Calculated properties

Q: What does r2SCAN give for a neutral Y vacancy in Y2NiOs3Si4 (P-4m2) (Y-rich)?
A: The ΔEf is 4.83 eV.

Q: What does PBEsol give for AgMgIn2V3O12 (C2/c, #15)?
A: The heat of formation is -2.07 eV atom⁻¹.

Task: estimate the derived from HSE06, and from the study of a defect (r²SCAN, against HSE06's band edges, with one trapped carrier's self-interaction removed) result for a Be_B center in YIn(BO3)2 (R-3, #148).
Answer: energy distance of the dopant acceptor level from the valence or conduction band edge, whichever is closer 1.56 eV

Task: estimate the r2SCAN result for the (103) surface of Sr4GeTe2 (I-42d) (remark: may be polar).
Answer: specific surface energy 0.55 J/m²

Q: What does r2SCAN give for the (10-11) face of Cu3Sc4O8 (R-3m, #166)?
A: The specific surface energy is 0.85 J/m².

Q: What does PBEsol give for CaRe9Ru50 (P-62m, #189)?
A: The average volume per atom is 13.6 Å3/atom.

Q: What does r2SCAN give for CdIn2GeN4 (I-4, #82)?
A: The shear elastic modulus is 63 GPa and the modulus of elasticity is 166 GPa.

Task: estimate the r²SCAN+rVV10 result for the (10-11) face of Sr3Pt2 (R-3, #148).
Answer: specific surface energy 0.68 J/m²

Q: What does r²SCAN+rVV10 give for YGaO3 (Pnma, #62)?
A: The density is 5.61 g/cc, the formation energy ΔEcp relative to the most competing phases is 47 meV/atom and the atomization energy per atom is 6.23 eV atom⁻¹.

Task: estimate the HSE06 result for ordered Hf0.25Ti0.75Sn2O4 (C222, #21).
Answer: computed band gap 2.07 eV

Q: What does r2SCAN give for Rb15In7Ir8O30 (C2/m, #12)?
A: The density is 7.78 g/cc, the formation energy ΔEcp relative to the most competing phases is 84 meV/atom and the atomization energy per atom is 4.17 eV atom⁻¹.

Q: What does r2SCAN give for the (011) surface of Sc7Pd39BeSn8Si (Imm2)?
A: The specific surface energy is 1.38 J/m².